Computed values

Crystal & Space group & System & Method & Remark & Result \\
\hline
amorphous 3:1:1 indium-gallium-zinc oxide & - & O atom (neighbours Ga at 1.82 Å (which has 4 O), Zn at 1.94 Å (4 O), In at 2.13 Å (5 O); 2.5 Å from the defect) at interstitial H (charge -1; as H on metal; nearest metals Zn at 1.7 Å, In at 1.9 Å, Zn at 2.5 Å, Ga at 3.0 Å and In at 3.1 Å) & LAK ΔSCF on r2SCAN geometries & not checked against measurements; a learned potential made the glass; usually not the lowest form at this charge; without the cell's charged background, about 0.2 eV higher per unit of positive charge & core-level O 1s binding-energy shift (relative to its element's mean in the defect-free film) -0.21 eV \\
bare, unpassivated NiSi(010) (space group No. 62, Pnma setting, b shortest) & - & O atom (bonded to C; one of 4 alike) of intact adsorbed W(CO)6, adsorption density 0.89 nm⁻² & r2SCAN on r2SCAN+rVV10 geometries & the thin slab distorts; the surface is metastable, as it has a lower form; a bond of the surface opens & Bader charge of O (ground state) -1.14 e; Bader charge of O (with the core hole, counting its charge) -0.72 e; adsorbate's gain of Bader electrons with the core hole (which overstates the charge transfer) 0.78; range of the initial-state O 1s shifts over the like atoms (highest less lowest) 0.71 eV \\
ScAl & Pm-3m, No. 221 & oxygen interstitial migration, p(H2O) = p(H2) = 1 bar, assuming a dilute solution and no compound formation & RPBE + harmonic transition-state theory on rescaled r2SCAN geometries and vibrations & not checked against measurements; beyond the dilute limit, so only a formal value & log10 of the permeability in atoms/(m s) (100 °C) 21.2; log10 of the permeability in atoms/(m s) (400 °C) 20.9; log10 of the permeability in atoms/(m s) (800 °C) 21.0 \\
Pt atom at an interstitial site inside a suspended 1T-PtS2 monolayer & - & - & dielectric-dependent range-separated hybrid r2SCAN & the same atoms are lower as another defect; such values missed their lab check & transition level above valence band (+1/0) 0.96 eV; transition level below conduction band (+1/0) 2.20 eV; transition level relative to the vacuum level (+1/0) -6.31 eV; transition level above valence band (0/-1) 2.29 eV; transition level below conduction band (0/-1) 0.87 eV; transition level relative to the vacuum level (0/-1) -4.97 eV \\